Calculated properties

1. RbTlBr3 (P-1): r2SCAN+rVV10 volume per atom 33 Å^3/atom
2. Rb2LiAlF6 (Fm-3m): r2SCAN meta-GGA D_calc 4.02 g/cm³, atomization energy per atom 4.64 eV/atom
3. Ga2(SO4)F4 (I222): r2SCAN0 theoretical minimum direct band gap 7.58 eV, D_calc 4.39 g/cm³, energy relative to the most stable decomposition products 82 meV atom⁻¹
4. HfCl2 (Pnma): HSE06 hybrid DFT theoretical band gap Eg 1.3 eV
5. Co3(BO3)2 (C2): r2SCAN+U D_calc 4.34 g/cm³, energy relative to the most stable decomposition products 67 meV atom⁻¹
6. Zr2Fe3Pt (R-3m): DFT (PBE) magnetic moment per atom 0.0 μB per atom
7. ZnHfN2 (Pmc2_1): r2SCAN meta-GGA magnetic moment per atom 0.0 μB per atom
8. BaZn3Ge (I4mm): r2SCAN meta-GGA volume per atom 22 Å^3/atom
9. Mn2V4O13 (P-1): r2SCAN+U volume per atom 19 Å^3/atom
10. Cs2SrF4 (I4/mmm): r2SCAN meta-GGA D_calc 4.26 g/cm³, energy relative to the most stable decomposition products 19 meV atom⁻¹, atomization energy per atom 4.38 eV/atom
11. Hf2Os3Si (P6_3/mmc): r2SCAN meta-GGA theoretical band gap Eg 0.0 eV
12. CrVN2 (P6_3/mmc): r2SCAN meta-GGA volume per atom 9 Å^3/atom